First-principles data

## rhombohedral Mg$_2$Zn$_3$S$_4$Te (space group R3m, rhombohedral), under biaxial strain of +1.5% in the (0001) plane
HSE results
volume: 23 A^3/atom